Computed values

r²SCAN+D4 run on Ag3Hg2In3Te2Se6 [P1] finished: mixing energy relative to Ag3Hg2In3Te8 and Ag3Hg2In3Se8 in the P-4 structure = 7.684 meV/atom